DFT results

Mo4BS8Cl3 (space group P-6), (0001) surface
functional: r2SCAN+rVV10
specific surface energy: 0.12 J/m²

NbNiO6Sb (space group P-421m)
functional: r2SCAN+U
bulk modulus K: 191 GPa

RbAu (space group Fm-3m)
functional: HSE06
computed min. direct gap: 2.56 eV

AlGaOs (space group P3112), (2-1-11) slab
functional: r2SCAN
work function: 4.69 eV

AlAsO4 (space group P2/c)
functional: an optimally tuned hybrid with spin-orbit coupling
computed energy gap: 5.84 eV

Mg2AlF7 (space group P-1), (120) surface
functional: r2SCAN
specific surface energy: 0.80 J/m²

KIn2O3 (space group I4/mmm)
functional: r2SCAN
net magnetic moment μ: 0.00 μ_B/atom

GaInK2Sn4 (space group P21), (201) slab
functional: r2SCAN+rVV10
specific surface energy: 0.60 J/m²

Ag2Al4Ga3Se12Tl (space group P21)
functional: r2SCAN
net magnetic moment μ: 0.00 μ_B/atom

NaO4PtRh (space group Imma)
functional: r2SCAN
mean atomic volume: 12.3 A^3/atom

O3RaTi (space group R3m)
functional: r2SCAN
static k value: 21.6

chalcopyrite InGaP2 (space group I-42d)
functional: HSE06
computed min. direct gap: 1.96 eV
density: 4.48 g/cm^3
energy above the convex hull of competing phases: 12 meV atom⁻¹
expt.: Ga0.5In0.5P (alloy, F-43m): band gap = 1.98 eV

DyOSi3 (space group P21/m)
functional: r2SCAN+rVV10
shear modulus μ: 35 GPa
E: 93 GPa

NiO (space group Fm-3m), temperature: 300
functional: Boltzmann equation in the hybrid HSE06
remark: without scattering by spins
κl,avg (HSE06, T = 300 K): 40.2 W/mK
lowest principal lattice thermal conductivity (LTC) at 300 K from an HSE06 phonon BTE calculation: 40.22 W/mK
lattice thermal conductivity anisotropy ratio κ_max/κ_min at 300 K (BTE, HSE06): 1.00
expt.: thermal conductivity = 0.37 W/(cm K), or 37 W/(m K) (single crystal, 310 K)

perovskite YTiO3 (space group Pnma)
functional: r2SCAN+U
density: 5.28 g/cm^3
energy above the convex hull of competing phases: -42 meV atom⁻¹

Ag3As2Ir5Sn6Ti8 (space group I-43m)
functional: HSEsol
mean atomic volume: 18.7 A^3/atom